First-principles data

At the r2SCAN+rVV10 level, a Si atom (in C8H22N2Si; bonded to H and 2 N, and to 2 Ru of the surface) of reacted SiH2(NHtBu)2 (turned into C8H23N2Si (with H from the slab, on Ru)) on Ru(0001), with a full layer of H in fcc hollows (coverage 0.63 per nm²) (remark: other products may be lower) shows a bonded Si–H distance of 1.66 Å, a length of the shortest silicon–nitrogen bond of 1.72 Å, a longest Si–N bond length of 1.93 Å, a minimum Si–Ru bond distance to the substrate of 2.34 Å, a length of the longest bond from silicon to surface ruthenium of 2.43 Å and a perpendicular height above the outermost heavy atom of the adsorbate-free substrate of 2.2 Å.

At the r2SCAN+rVV10 level, a surface Si atom (bonded to H, Si and 4 Ti; level with the adsorbate-free surface's top heavy atom) beside reacted H2Se (split into HSe (on Si and Ti) and H (on Si and Ti)) on bare C54-TiSi2(001) (coverage 0.64 per nm²) (remark: the thin slab distorts; the surface is metastable, as it has a lower form; other products may be lower) shows a bonded Si–H distance of 1.62 Å, a Si-Si bond distance of 2.55 Å, a length of the shortest silicon–titanium bond of 2.58 Å and a longest Si–Ti bond length of 3.03 Å.

According to r2SCAN+rVV10, a Si atom (in H2ISi; bonded to 2 H and I, and to N of the surface) of reacted SiH2I2 (split into H2ISi (on Ga and N) and I (on Ga)) on clean (10-10) surface of GaN (surface concentration Γ = 1.01 nm⁻²) (remark: other products may be lower) has a bonded Si–H distance of 1.47 Å, a bonded Si–I distance of 2.60 Å, a Si–N bond length to the surface of 1.74 Å and a perpendicular height above the outermost heavy atom of the adsorbate-free substrate of 1.9 Å.